- amorphous SiO2 with 4.1 OH per nm², reaction [C8H17O3P]H* + Hf(NMe2)4 → [C8H17O3P]Hf(NMe2)3* + HNMe2 (Hf(NMe2)4 = tetrakis(dimethylamido)hafnium) at a full inhibitor layer of octylphosphonic acid (bound by OctPO3H2 + OH* → PC8H18O3* + H2O; 4.1 per nm²), less one molecule per cell,, 1.45 nm² cell: optB88-vdW//r2SCAN+rVV10 (remark: not checked against measurements; one patch of a glass that a learned potential made; the reference layer relaxed to a lower form; the slab has a lower form) reaction energy before product desorption, relative to the separated reactants -1.68 eV
- amorphous HfO₂ with 6.7 OH/nm², reaction O-H* + HfCp(OMe)3 → O-Hf(C5H5)(OMe)2* + MeOH (HfCp(OMe)3 = (cyclopentadienyl)trimethoxohafnium) at a full inhibitor layer of acetic acid (bound by AcOH + OH* → C2H3O2* + H2O; 6.7 per nm²), less one molecule per cell,, cell footprint 1.19 nm²: optB88-vdW//r2SCAN+rVV10 (remark: not checked against measurements; one patch of a glass that a learned potential made; other bonds change too) reaction energy between isolated reactants and isolated products -0.17 eV